Simulation summary

Crystal, System, Functional, Remark, Average distance between the defect B and its 4 neighbouring Si atoms in a supercell of 64 lattice sites sampled at a single k-point [Å]
diamond cubic silicon, "substitutional B dopant adjacent to a Fe interstitial defect (B_Si–Fe_i), q = 0, C3v", RPBE at r2SCAN's lattice, further local modes may be missing, 2.109